DFT-HSE06 predicts that the (100) SrZnIn₂Sn surface [#107] (9.5 Å slab) has an electron work function of 3.9 eV.
AM05 gives Zr₆RhSb₂ [#157] a density of states within about 0.4 eV of the Fermi energy of 0.831 states/eV per atom.
RS-DDH gives a neutral missing O atom (VO) (site 4 of 8) in Cd₄Sn₅GeO₁₆ [#2] (supercell size: 52 atoms) a computed widest band gap in the vicinity of the Fermi level of 2.704 eV and a computed E_LUMO − E_HOMO of 2.704 eV.
DFT-r2SCAN predicts that a neutral missing Ge atom (VGe) in LaPdZnGe₂ [#119] (supercell size: 25 atoms) has a mean outward relaxation of the nearest neighbours around the defect of -0.246 Å and a maximum atomic displacement in the host lattice of 0.390 Å.